Calculated properties

Formula  Symmetry  Case  Method  Density of states within about 0.4 eV of the Fermi energy [states/eV per atom]
Sc2Zr3Zn2  No. 160  neutral zinc vacancy (V_Zn) (next to 6 Sc, 3 Zn and 2 Zr), 28-atom simulation cell  HISS  0.533
Pt5Se8Te2  P3m1  -  r2SCAN+D3(BJ)  0.293